{"compound": "monoclinic HfO2", "space_group": "P21/c", "system": "S on O's site next to Ti on Hf's site, charge +1, spin 1/2, on the O site with 3 Hf at a mean 2.08 Å, about C1 symmetry, nucleus: S with 1 O at 2.27 Å, 1 Ti at 2.32 Å and 3 Hf at 2.49 to 2.87 Å, part of the defect and with the most spin", "method": "DD-PBE0 on HSE06 geometries", "remark": "this charge is never the stable one; the isotropic part lacks core polarization", "isotropic ³³S hyperfine constant [MHz]": 39.3, "dipolar part T of the ³³S hyperfine tensor (A∥ = A_iso + 2T) [MHz]": 52.5}
{"compound": "low quartz (silicon(IV) oxide)", "system": "vacancy–S complex (V(Si)–S(O)), charge -1, spin 1/2, about C1 symmetry, nucleus: S with 1 O at 1.63 Å and 1 Si at 2.26 Å, part of the defect and with the most spin", "method": "PBEsol on HSE06 geometries", "remark": "this charge is never the stable one; the isotropic part lacks core polarization", "isotropic ³³S hyperfine constant [MHz]": 53.0, "dipolar part T of the ³³S hyperfine tensor (A∥ = A_iso + 2T) [MHz]": 60.4}
{"compound": "wurtzite ZnO", "space_group": "P63mc", "system": "S on O's site next to a vacancy of Zn, charge +1, spin 1/2, about C1 symmetry, nucleus: S with 1 O at 1.63 Å and 2 Zn at 2.42 to 2.69 Å, part of the defect and with the most spin", "method": "DD-PBE0 on HSE06 geometries", "remark": "the isotropic part lacks core polarization", "isotropic ³³S hyperfine constant [MHz]": 97.8, "dipolar part T of the ³³S hyperfine tensor (A∥ = A_iso + 2T) [MHz]": 50.9}